Calculated properties

[r²SCAN] Cu7 In1 O4 (C2/m): lowest optical phonon frequency at Γ (imaginary shown as negative) = 33.80 1/cm
[PET-OMat-S (machine-learned potential)] Cu2 Ni1 Ru1 (P4/mmm) (remark: without LO-TO splitting): maximum zone-center phonon frequency (no LO-TO splitting) = 249 1/cm
[GGA-PBEsol] Au1 Pb4 (Ccce), initial space group Aea2: atomic volume = 28 A^3/atom
[r²SCAN] Au3Cu3In2 (Amm2): formation energy = -0.1 eV/atom
[GGA-PBE] B2 Co1 Fe2 Pt1 (Cm): net magnetization = 0.9 μB per atom
[GGA-PBE] Ba1 Fe2 Hf1 O6 (R3), -2% (10-10) biaxial strain: calculated smallest direct gap = 0.910 eV
[HSE] Ga2 Se4 Zn1, 2D slab: calculated band gap Eg = 1.5 eV
[GGA-PBE] willemite-II Si3N4, +3% strain along the [001] axis, no transverse cell relaxation: mean distance to the closest neighbouring atom = 1.770 Å, shortest N nearest-neighbour distance = 1.769 Å, distance from N to its farthest first-shell neighbor = 1.775 Å